{"compound": "Mo10B4AsP", "space_group": "I422", "system": "+1% uniaxial strain along [100]", "method": "PBEsol", "atomic volume [Å^3/atom]": 12.4}
{"compound": "Ca2CuGe2", "space_group": "C2/m", "system": "+0.5% uniaxial strain along [100]", "method": "PET-OMat-S (machine-learned potential)", "atomic volume [Å^3/atom]": 21.7}